{"compound": "GeSb2Se4", "space_group": "R3m", "system": "neutral Ge-on-Se antisite (next to 3 Ge), 28-atom cell", "method": "rev-vdW-DF2", "mean outward shift of the defect site's first shell of neighbours [Å]": -0.093, "largest shift of a host atom [Å]": 0.139}
{"compound": "AlInP2", "space_group": "P-4m2", "system": "Cd_Al defect, 1 in 8", "method": "PBEsol+D3", "remark": "doubtful: it includes the strain energy of another functional's geometry", "substitution energy [eV]": 1.63}
{"compound": "HfGe2SiO8", "space_group": "Cmmm", "system": "N_O defect (next to 2 Ge and 1 Hf), 12.5% N", "method": "HSE06@PBE", "calculated widest gap near the Fermi level [eV]": 1.823, "calculated gap between filled and empty levels [eV]": 1.768, "net spin moment of the cell [μB]": 1, "largest spin moment on one atom [μB]": 0.273}
{"compound": "TiSiC2", "space_group": "P3m1", "method": "DFT-HSE06", "calculated widest gap near the Fermi level [eV]": 1.944, "calculated gap between filled and empty levels [eV]": 1.944}